Relaxed structures from a DFT study of Cu on Ga's site at the perfect screw dislocation in GaAs (F-43m)

They can include metastable forms and reference structures, such as a clean host or a free molecule. Learned potentials proposed many of the starting structures, and made any amorphous part.

The defect in the dipole's cell (As288CuGa287, charge +2), relaxed in r2SCAN:
576
Lattice="21.2493 -19.6576 2.0034 20.655 19.6576 -2.0062 0 0 16.0337" pbc="T T T"
Ga 30.108 10.235 -0.985
As 27.778 9.466 -0.765
Ga 13.835 6.889 -0.674
As 13.841 9.344 -0.747
As 25.467 6.188 -0.575
Ga 16.153 10.179 -0.6
Ga 23.123 10.259 -0.579
As 16.151 12.636 -0.567
Ga 25.429 13.556 -0.606
As 18.509 6.124 -0.507
Ga 20.819 6.964 -0.493
As 20.809 9.42 -0.538
As 23.114 12.717 -0.518
Ga 18.46 13.475 -0.481
Ga 18.536 3.672 -0.357
As 18.436 15.93 -0.335
Ga 20.736 16.782 -0.306
Ga 16.424 0.381 -0.038
Ga 40.725 0.401 0.02
As 20.661 19.232 -0.038
As 27.914 -0.37 0.067
Ga 5.789 0.481 0.107
As 25.704 -3.66 0.405
Ga 14.119 -2.953 0.387
As 5.688 2.922 0.386
Ga 35.981 3.611 0.408
Ga 28.005 -2.793 0.497
As 33.672 2.735 0.541
Ga 8.002 3.696 0.623
As 11.85 -3.88 0.692
As 8.008 6.163 0.739
As 30.397 -6.938 0.849
Ga 11.81 -6.296 0.769
Ga 31.293 6.949 0.877
As 10.333 9.402 0.988
As 31.29 9.409 0.969
As 9.458 -6.966 1.111
Ga 10.327 6.939 1.068
Ga 32.701 -6.126 1.191
Ga 28.944 3.747 1.171
As 28.957 6.202 1.188
Ga 12.662 10.178 1.207
As 32.676 -3.628 1.268
As 12.724 2.785 1.333
Ga 26.614 10.279 1.278
As 15.016 6.09 1.373
Ga 24.299 6.996 1.438
As 17.322 9.378 1.42
As 24.295 9.453 1.41
As 26.614 12.742 1.352
Ga 14.976 13.454 1.42
Ga 7.041 -2.768 1.518
Ga 15.026 3.632 1.524
As 21.988 6.156 1.519
Ga 17.328 6.922 1.474
Ga 19.634 10.216 1.467
As 19.624 12.671 1.516
Ga 21.933 13.513 1.51
As 4.74 -3.64 1.575
Ga 35.013 -2.91 1.577
As 26.65 2.92 1.563
As 10.71 -0.568 1.661
As 19.708 2.851 1.683
Ga 22.008 3.7 1.663
As 21.899 15.966 1.669
As 34.845 -0.461 1.875
Ga 12.942 0.369 1.922
Ga 26.62 0.473 1.899
As 17.5 -0.451 2.03
As 24.362 -0.396 2.012
Ga 2.283 0.437 1.997
Ga 19.791 0.403 1.979
Ga 37.19 0.377 1.992
As 6.959 -0.332 2.091
As 20.008 -16.806 2.287
Ga 22.31 -15.955 2.305
As 22.198 -3.69 2.303
Ga 17.567 -2.904 2.284
Ga 24.501 -2.844 2.343
As 22.284 -13.499 2.447
As 15.266 -3.75 2.408
As 37.166 2.817 2.369
Ga 4.533 3.728 2.407
Ga 17.628 -12.742 2.488
Ga 24.594 -12.665 2.523
As 17.62 -10.283 2.543
Ga 19.933 -9.445 2.498
As 19.921 -6.986 2.45
Ga 15.277 -6.205 2.542
Ga 22.23 -6.147 2.458
As 15.313 -13.582 2.577
As 24.591 -10.204 2.556
As 26.906 -6.908 2.621
As 29.241 -3.631 2.642
Ga 10.609 -2.914 2.612
Ga 26.904 -9.366 2.691
As 9.175 3.015 2.724
Ga 32.529 3.612 2.683
Ga 12.967 -9.478 2.752
As 12.966 -7.027 2.77
Ga 29.236 -6.108 2.806
As 32.474 6.083 2.809
Ga 30.112 10.244 3.024
Ga 9.075 0.609 3.067
As 11.521 6.108 3.139
As 33.913 -7.024 3.187
Ga 8.287 -6.101 3.179
As 30.141 3.008 3.182
Ga 11.522 3.641 3.235
Ga 27.786 6.992 3.236
As 27.785 9.453 3.246
Ga 13.838 6.917 3.335
As 13.83 9.378 3.26
As 8.311 -3.629 3.355
Ga 31.537 -2.955 3.361
As 25.468 6.186 3.437
Ga 16.149 10.19 3.405
Ga 23.117 10.251 3.429
As 16.142 12.647 3.436
Ga 25.424 13.547 3.395
As 18.5 6.112 3.501
Ga 20.811 6.956 3.515
As 20.805 9.412 3.47
As 23.11 12.708 3.488
Ga 18.454 13.483 3.525
As 36.214 -3.747 3.553
Ga 3.544 -2.836 3.637
As 16.215 2.811 3.588
Ga 25.478 3.733 3.571
Ga 38.518 -2.902 3.684
As 23.179 2.887 3.688
Ga 18.524 3.656 3.653
As 18.426 15.939 3.672
Ga 20.728 16.79 3.705
Ga 29.831 0.737 3.812
As 38.446 -0.45 3.929
As 3.389 -0.395 3.983
As 20.953 -0.425 4.008
As 27.747 -0.399 4.002
Ga 16.26 0.371 3.975
Ga 23.225 0.439 3.984
Ga 40.743 0.402 3.989
As 20.64 19.24 3.979
As 13.933 -0.481 4.073
Ga 5.654 0.438 4.069
Ga 33.91 0.401 4.05
As 23.481 -16.772 4.286
Ga 18.825 -15.999 4.319
As 18.732 -3.727 4.302
Ga 21.03 -2.876 4.278
Ga 18.756 -6.183 4.449
As 25.681 -3.651 4.42
Ga 14.074 -2.927 4.394
As 5.71 2.907 4.396
Ga 35.999 3.638 4.44
As 18.801 -13.543 4.471
As 25.761 -13.475 4.534
Ga 21.112 -12.7 4.459
As 21.103 -10.242 4.504
Ga 23.416 -9.406 4.545
As 16.448 -7.023 4.532
As 23.404 -6.946 4.488
Ga 28.002 -2.851 4.54
As 31.704 -0.615 4.469
Ga 14.146 -12.77 4.627
Ga 16.454 -9.48 4.564
Ga 25.717 -6.113 4.585
As 33.687 2.8 4.626
Ga 28.073 -12.657 4.707
As 14.142 -10.316 4.706
As 28.074 -10.204 4.716
As 11.741 -3.663 4.678
Ga 7.996 3.832 4.683
Ga 11.757 -6.149 4.77
As 7.987 6.254 4.763
Ga 30.4 -9.432 4.946
As 30.41 -6.975 4.866
Ga 31.294 6.929 4.884
As 10.338 9.409 5.001
As 31.287 9.392 4.969
As 9.448 -6.949 5.127
Ga 10.332 6.951 5.076
Ga 32.764 -6.309 5.196
As 28.963 6.166 5.211
Ga 12.666 10.174 5.25
As 32.807 -3.887 5.279
Ga 28.935 3.713 5.339
Ga 26.604 10.28 5.277
As 12.718 2.735 5.372
As 15.009 6.074 5.378
As 17.319 9.375 5.422
As 24.29 9.448 5.417
As 26.599 12.736 5.359
Ga 14.983 13.442 5.443
Ga 7.059 -2.812 5.492
Ga 15.023 3.608 5.541
As 21.983 6.155 5.527
Ga 17.323 6.915 5.481
Ga 24.293 6.991 5.452
Ga 19.633 10.216 5.473
As 19.626 12.674 5.519
Ga 21.938 13.518 5.515
As 4.745 -3.656 5.575
Ga 35.082 -2.954 5.58
As 26.626 2.915 5.596
Ga 9.039 0.556 5.673
As 19.706 2.85 5.689
Ga 22.007 3.701 5.675
As 21.91 15.975 5.67
As 35.144 -0.502 5.92
As 17.495 -0.461 5.979
As 6.831 -0.39 6.021
As 24.37 -0.395 6.03
Ga 2.278 0.438 6.039
Ga 19.774 0.401 5.962
Ga 37.389 0.38 6.005
Ga 26.638 0.482 5.986
Ga 12.847 0.329 6.138
As 20.006 -16.809 6.288
Ga 22.308 -15.962 6.307
As 22.197 -3.688 6.32
Ga 17.555 -2.91 6.279
As 15.257 -3.761 6.388
Ga 24.498 -2.84 6.373
As 37.2 2.813 6.377
Ga 4.53 3.728 6.389
As 22.286 -13.506 6.453
Ga 17.631 -12.733 6.5
Ga 24.596 -12.667 6.532
Ga 19.933 -9.441 6.51
As 19.921 -6.983 6.464
Ga 15.272 -6.216 6.537
Ga 22.231 -6.145 6.472
As 15.317 -13.565 6.602
As 17.621 -10.277 6.557
As 24.586 -10.212 6.564
As 26.895 -6.936 6.625
As 29.229 -3.681 6.647
Ga 12.96 -9.486 6.726
Ga 26.903 -9.395 6.694
As 12.956 -7.03 6.717
As 9.169 2.869 6.657
Ga 29.219 -6.141 6.806
Ga 10.607 -3.015 6.824
Ga 32.434 3.644 6.767
As 32.462 6.105 6.836
As 31.679 -0.639 7.008
Ga 30.107 10.23 7.029
As 10.693 -0.59 7.084
As 11.505 6.101 7.144
Ga 8.266 -6.109 7.198
Ga 31.579 -3.068 7.193
Ga 11.476 3.638 7.211
Ga 27.769 7.016 7.234
As 27.775 9.463 7.242
As 33.918 -7.033 7.262
As 30.126 2.847 7.293
Ga 13.836 6.887 7.343
As 13.841 9.34 7.271
As 8.269 -3.651 7.395
As 25.462 6.183 7.447
Ga 16.154 10.175 7.417
Ga 23.12 10.259 7.437
As 16.152 12.631 7.45
Ga 25.427 13.559 7.406
As 18.507 6.124 7.51
Ga 20.816 6.964 7.526
As 20.807 9.42 7.478
As 23.112 12.718 7.498
Ga 18.461 13.474 7.535
As 36.223 -3.761 7.592
Ga 3.558 -2.825 7.637
As 16.239 2.817 7.604
Ga 25.474 3.731 7.616
Ga 38.522 -2.909 7.706
As 23.17 2.888 7.702
Ga 18.536 3.671 7.662
As 18.44 15.928 7.683
Ga 20.739 16.783 7.711
Ga 33.845 0.333 7.864
As 38.468 -0.461 7.999
As 3.486 -0.38 7.996
As 20.914 -0.421 8.015
As 27.779 -0.394 8.015
Ga 16.424 0.381 7.981
Ga 23.199 0.439 7.992
Ga 40.745 0.402 8.027
As 20.666 19.233 7.978
As 14.185 -0.503 8.06
Ga 5.789 0.482 8.123
As 23.475 -16.768 8.296
Ga 18.842 -15.988 8.33
As 18.716 -3.72 8.309
Ga 21.016 -2.872 8.286
As 25.692 -3.662 8.428
Ga 14.118 -2.954 8.403
Ga 29.992 0.552 8.355
As 5.688 2.923 8.402
Ga 35.988 3.612 8.434
As 18.81 -13.536 8.479
As 25.764 -13.473 8.545
Ga 21.118 -12.697 8.465
As 21.106 -10.242 8.512
As 16.436 -7.014 8.542
As 23.407 -6.949 8.497
Ga 18.746 -6.178 8.458
Ga 28.003 -2.819 8.532
Ga 14.135 -12.747 8.645
Ga 16.445 -9.472 8.575
Ga 23.418 -9.406 8.554
Ga 25.72 -6.117 8.591
As 33.679 2.737 8.6
Ga 8.002 3.695 8.64
As 14.123 -10.284 8.715
As 28.075 -10.185 8.742
As 11.85 -3.882 8.708
Ga 28.07 -12.635 8.75
Ga 11.809 -6.298 8.785
As 8.008 6.162 8.757
As 30.406 -6.958 8.875
Ga 31.288 6.96 8.905
Ga 30.408 -9.421 8.96
As 10.334 9.398 9.011
As 31.291 9.416 8.985
As 9.458 -6.971 9.125
Ga 10.327 6.936 9.088
Ga 32.724 -6.18 9.219
As 28.944 6.248 9.207
Ga 12.666 10.164 9.234
As 32.725 -3.706 9.311
Ga 28.956 3.822 9.279
Ga 26.609 10.29 9.285
As 12.724 2.786 9.351
As 15.015 6.091 9.392
As 17.322 9.379 9.439
As 24.293 9.456 9.425
As 26.613 12.749 9.363
Ga 14.983 13.443 9.443
Ga 7.039 -2.767 9.534
Ga 15.027 3.633 9.542
As 21.987 6.158 9.537
Ga 17.328 6.922 9.492
Ga 24.297 6.999 9.461
Ga 19.634 10.216 9.485
As 19.623 12.672 9.535
Ga 21.932 13.513 9.528
As 4.737 -3.637 9.59
Ga 35.05 -2.934 9.591
As 26.667 2.905 9.598
As 10.71 -0.567 9.677
As 19.708 2.852 9.703
Ga 22.008 3.702 9.692
As 21.897 15.967 9.689
As 34.942 -0.486 9.9
Ga 12.942 0.37 9.939
As 24.349 -0.393 10.03
Ga 2.286 0.438 10.013
Ga 19.787 0.405 10.012
Ga 26.621 0.439 9.977
Ga 37.256 0.376 10.004
As 17.498 -0.451 10.053
As 6.957 -0.331 10.108
As 20.014 -16.806 10.301
Ga 22.314 -15.952 10.32
As 22.195 -3.689 10.32
Ga 17.566 -2.904 10.304
As 15.266 -3.749 10.425
Ga 24.495 -2.836 10.369
As 37.182 2.817 10.386
Ga 4.535 3.73 10.424
As 22.286 -13.497 10.463
Ga 17.628 -12.742 10.505
Ga 24.596 -12.662 10.539
Ga 19.932 -9.444 10.515
As 19.92 -6.986 10.467
Ga 22.229 -6.145 10.476
As 15.313 -13.582 10.6
As 17.62 -10.283 10.561
As 24.593 -10.202 10.572
As 26.91 -6.904 10.636
Ga 15.277 -6.204 10.559
As 29.269 -3.624 10.649
Ga 10.61 -2.913 10.627
Ga 26.905 -9.361 10.707
As 9.175 3.015 10.742
Ga 32.484 3.647 10.736
Ga 12.967 -9.474 10.77
As 12.967 -7.024 10.786
Ga 29.239 -6.095 10.815
As 32.483 6.112 10.834
Ga 30.051 0.613 10.941
Ga 30.112 10.258 11.039
Ga 9.073 0.609 11.083
As 33.922 -7.044 11.223
Ga 8.287 -6.098 11.192
As 30.138 3.027 11.237
As 11.521 6.109 11.158
Ga 27.77 7.04 11.25
Ga 31.59 -2.933 11.347
Ga 11.521 3.641 11.254
As 13.831 9.376 11.288
As 27.779 9.488 11.258
As 8.312 -3.627 11.37
Ga 13.839 6.915 11.357
Ga 16.15 10.189 11.427
Ga 23.119 10.254 11.446
Ga 25.425 13.547 11.412
As 18.501 6.114 11.519
As 25.468 6.189 11.453
Ga 20.812 6.958 11.533
As 20.806 9.414 11.487
As 16.142 12.646 11.463
As 23.111 12.71 11.505
Ga 18.453 13.483 11.547
As 36.226 -3.761 11.58
As 16.215 2.812 11.606
Ga 25.493 3.73 11.59
Ga 38.525 -2.906 11.705
Ga 3.542 -2.836 11.655
As 23.188 2.89 11.709
Ga 18.524 3.658 11.672
As 18.422 15.938 11.698
Ga 20.724 16.79 11.727
As 38.467 -0.454 11.958
As 3.386 -0.395 12.004
As 20.971 -0.418 12.033
As 27.94 -0.315 11.956
Ga 16.259 0.373 11.996
Ga 23.252 0.442 12.02
Ga 33.956 0.378 12.028
Ga 40.756 0.403 12.011
As 20.635 19.239 12.008
As 13.933 -0.479 12.091
Ga 5.652 0.439 12.088
As 31.746 -0.593 12.233
As 23.483 -16.77 12.303
Ga 18.835 -15.995 12.335
As 18.738 -3.722 12.32
Ga 21.037 -2.87 12.297
As 25.701 -3.63 12.425
Ga 14.076 -2.924 12.411
As 5.709 2.908 12.413
As 18.807 -13.539 12.487
Ga 21.117 -12.696 12.476
As 21.107 -10.237 12.52
As 16.453 -7.016 12.548
As 23.413 -6.937 12.502
Ga 18.761 -6.177 12.466
Ga 28.006 -2.758 12.496
Ga 36.002 3.642 12.452
As 25.762 -13.472 12.55
Ga 14.152 -12.754 12.649
Ga 16.459 -9.471 12.582
Ga 23.42 -9.398 12.56
Ga 25.725 -6.093 12.596
As 33.704 2.792 12.624
Ga 28.074 -12.654 12.723
As 14.148 -10.303 12.723
As 28.074 -10.199 12.732
As 11.742 -3.658 12.694
Ga 7.996 3.833 12.701
Ga 11.759 -6.142 12.785
As 7.987 6.257 12.78
As 30.406 -6.963 12.881
Ga 31.293 6.961 12.899
Ga 30.398 -9.422 12.963
As 10.336 9.416 13.017
As 31.292 9.419 12.985
As 9.45 -6.938 13.141
Ga 10.331 6.956 13.094
Ga 32.758 -6.299 13.219
As 28.954 6.234 13.207
As 32.803 -3.885 13.288
Ga 28.953 3.794 13.306
Ga 12.662 10.185 13.273
Ga 26.604 10.285 13.301
As 12.718 2.735 13.389
As 15.01 6.073 13.397
As 17.322 9.375 13.442
As 24.291 9.452 13.435
As 26.6 12.74 13.38
Ga 7.059 -2.811 13.509
As 21.987 6.158 13.544
Ga 17.324 6.916 13.5
Ga 24.297 6.995 13.464
Ga 19.635 10.216 13.491
As 19.628 12.674 13.538
Ga 14.976 13.451 13.465
Ga 21.939 13.517 13.533
As 4.745 -3.656 13.592
Ga 35.071 -2.955 13.593
As 26.666 2.919 13.599
Ga 15.023 3.609 13.559
Ga 9.038 0.556 13.689
As 19.709 2.852 13.706
Ga 22.01 3.703 13.687
As 21.91 15.974 13.689
As 35.146 -0.508 13.932
As 17.501 -0.457 13.997
As 6.831 -0.389 14.038
As 24.474 -0.369 14.033
Ga 19.784 0.402 13.979
Ga 37.384 0.378 14.024
Ga 26.805 0.471 13.993
Ga 2.275 0.437 14.062
Ga 12.845 0.329 14.155
As 20.012 -16.807 14.306
Ga 22.312 -15.96 14.324
As 22.217 -3.675 14.333
Ga 17.56 -2.905 14.296
As 15.262 -3.754 14.405
Ga 24.521 -2.816 14.38
As 37.202 2.813 14.39
Ga 4.53 3.728 14.407
As 22.289 -13.503 14.47
Ga 17.638 -12.727 14.515
Ga 24.598 -12.664 14.549
Ga 19.94 -9.434 14.526
As 19.931 -6.975 14.48
Ga 22.241 -6.134 14.486
As 15.327 -13.559 14.616
As 17.628 -10.27 14.573
As 24.589 -10.206 14.58
As 26.897 -6.925 14.637
Ga 15.278 -6.208 14.553
As 29.217 -3.642 14.626
Ga 12.967 -9.47 14.742
Ga 26.905 -9.386 14.709
As 12.961 -7.017 14.733
As 9.169 2.87 14.674
Ga 32.46 3.693 14.735
Ga 29.212 -6.104 14.813
Ga 10.608 -3.014 14.84
As 31.59 -0.542 14.763
As 32.485 6.146 14.84
Ga 31.549 -2.956 15.14
As 10.692 -0.589 15.101
Ga 8.267 -6.107 15.216
As 30.161 2.954 15.197
Ga 11.476 3.639 15.227
As 11.506 6.102 15.159
As 33.908 -7.018 15.286
Ga 27.779 7.016 15.255
As 8.269 -3.649 15.412
Cu 29.789 0.703 15.422
As 36.203 -3.752 15.618
As 16.239 2.817 15.62
Ga 25.477 3.733 15.585
Ga 38.505 -2.908 15.729
Ga 3.559 -2.827 15.656
As 23.177 2.888 15.71
Ga 33.737 0.315 15.811
As 38.442 -0.46 16.032
As 3.486 -0.382 16.016
As 20.944 -0.415 16.023
Ga 23.244 0.435 15.979
As 14.184 -0.502 16.077
As 23.474 -16.768 16.316
Ga 18.842 -15.987 16.346
As 18.726 -3.714 16.324
Ga 21.028 -2.866 16.297
As 18.812 -13.535 16.495
Ga 21.12 -12.696 16.482
As 21.108 -10.24 16.529
As 23.41 -6.947 16.513
Ga 18.754 -6.171 16.473
As 25.765 -13.471 16.562
Ga 16.455 -9.46 16.591
Ga 23.419 -9.405 16.571
As 16.443 -7.004 16.558
Ga 25.722 -6.116 16.606
Ga 14.152 -12.722 16.655
As 14.135 -10.265 16.73
Ga 28.07 -12.632 16.767
As 28.076 -10.179 16.757
Ga 30.406 -9.407 16.974
